Computed values

formula  symmetry  case  method  remark  result
monoclinic AgS₂Se₆Ta₄  C2/m  -  r2SCAN+rVV10  -  colour CIELAB (L*) 62; colour CIELAB (a*) -3; colour CIELAB (b*) -2; colour CIELAB (C*) 4
monoclinic CuNi₃Pt  C2/m  -  DFT-r2SCAN  -  nearest neighbours (Ni–Ni) 2.32 Å; nearest neighbours (Pt–Cu) 2.51 Å
monoclinic AmF₇Ge  P2₁  -  DFT-r2SCAN  -  field gradient Vzz (Ge) 0.75 ×10²¹ V/m²; field gradient's asymmetry (Ge) 0.85; quadrupole coupling size (Ge) 3.54 MHz; highest NQR line (Ge) 0.553 MHz
tetragonal Ge₂NdPt₂  I4/mmm  -  DFT-r2SCAN  -  nearest neighbours (Ge–Ge) 2.50 Å; nearest neighbours (Pt–Ge) 2.52 Å; nearest neighbours (Nd–Pt) 3.32 Å
monoclinic BiCl₅Hg₄Se₂  P2₁/c  -  r2SCAN shifted to the HSE06 gap+SOC  -  calculated onset above band gap 0.12 eV; onset of direct absorption at 10 per μm 3.38 eV; direct absorption at 589 nm 0.00 per μm; efficiency of an ideal solar cell 0.5 μm thick by direct absorption 7.9 %
orthorhombic AuScTe₂  Amm2  -  r2SCAN+rVV10  -  elastic constant (C11) 146 GPa; elastic constant (C12) 79.7 GPa; elastic constant (C13) 30.4 GPa; elastic constant (C22) 158 GPa; elastic constant (C23) 32.4 GPa; elastic constant (C33) 77.1 GPa
tetragonal AuRh₂Zn₉  P4/mmm  -  DFT-r2SCAN  -  formation energy -0.29 eV/atom
monoclinic InNi₂Sr₂  C2/c  -  DFT-r2SCAN  -  unscreened plasma energy of free electrons 2.30 eV; least unscreened plasma energy over polarisations 1.90 eV; lowest plasmon 10.46 eV; plasmonic quality −ε1/ε2 at 633 nm 0.39; sunlight absorbed by an opaque piece 41 %; daylight through a 10 nm film 33 %
monoclinic Eu₆H₂₆Mg₇  C2/m  -  DFT-r2SCAN  -  hole mass (along b) 7.3 m_e; hole mass (at 16° from a) 32 m_e
Fe6Ge2Si  P-62m  -  DFT-r2SCAN  -  electrons per atom (filled shells, Fe 3d) 6.9; band centre from the Fermi level (filled shells, Fe 3d) -2.86 eV; electrons per atom (filled shells, Ge 4s) 1.5; band centre from the Fermi level (filled shells, Ge 4s) -10.09 eV; electrons per atom (filled shells, Ge 4p) 3.2; band centre from the Fermi level (filled shells, Ge 4p) -4.64 eV
Sr2Sc2Ge2O  I4/mmm  -  DFT-r2SCAN  -  formation energy -1.59 eV/atom
tetragonal AgF₆Mn  I4/mmm  -  r2SCAN+U  -  volume 15.9 Å³/atom
Y6Sb2Te3S  C2/m  -  r2SCAN+rVV10  -  states at the Fermi level 0.30 per eV per atom
RaMnS2  Cmcm  -  DFT-HSE06  -  calculated least direct gap 2.97 eV; calculated band gap with spin-orbit coupling 2.98 eV
tetragonal O₇Sr₃Zr₂  I4/mmm  -  DFT-r2SCAN  -  electron density of states mass 1.1 m_e; effective density of conduction states at 300 K 2.9e+19 per cm³; distance to the next conduction band 0.15 eV; hole mass 1.9 m_e; hole density of states mass 3.0 m_e; effective density of valence states at 300 K 1.3e+20 per cm³
Ba2SrNp3N8  R3m  -  DFT-r2SCAN  -  magnetisation 0.044 T
triclinic Tl₂CN₂ (thallium cyanamide)  P-1  -  r2SCAN+rVV10  -  formation energy 0.06 eV/atom
tetragonal As₄CuMgSi₂  I-4  -  DFT-r2SCAN  -  plasma frequency 2.57 eV; rms Fermi velocity 2.83 ×10⁵ m/s; resistivity times mean free path 23.5 ×10⁻¹⁶ Ω m²; lowest plasma frequency 2.55 eV; highest plasma frequency 2.61 eV; resistivity times mean free path along best axis 23.2 ×10⁻¹⁶ Ω m²
triclinic C₄H₆ON₂S₂  P-1  -  r2SCAN+rVV10 shifted to the HSE06 gap  -  refractive index at long wavelengths 1.84; electronic permittivity 3.38; refractive index at 589 nm 1.90; birefringence at long wavelengths 0.492; birefringence at 589 nm 0.581; Abbe number 17
CaMnIrGe2  I-4m2  -  DFT-r2SCAN  metallic, and in good metals electrons carry most of the heat  bulk over shear modulus 1.85; longitudinal sound speed 4.69 km/s; transverse sound speed 2.63 km/s; mean sound speed 2.93 km/s; Debye temperature 333 K; minimum lattice thermal conductivity 0.81 W/(m K)
Bi2ReO6  Aea2  -  DFT-r2SCAN  -  volume 13.3 Å³/atom
monoclinic Fe₂I₈Pt  C2/m  57Fe nuclear gamma resonance (NGR) spectrum  r2SCAN+rVV10  -  isomer shift against α-iron (Fe) 0.31 mm/s; quadrupole splitting (Fe) 1.07 mm/s; field gradient Vzz (Fe) 5.67 ×10²¹ V/m²; field gradient's asymmetry (Fe) 0.94; spin moment in atomic sphere (Fe) 3.66 μB
YFeF6  R-3  -  DFT-HSE06  -  calculated least direct gap 5.61 eV
SrHCl3  P21/c  -  DFT-r2SCAN  -  shear modulus 11.1 GPa; Young's modulus 29.3 GPa; Poisson ratio 0.32; density 2.70 g/cm³; hydrostatic bulk modulus 26.8 GPa; universal anisotropy index 0.64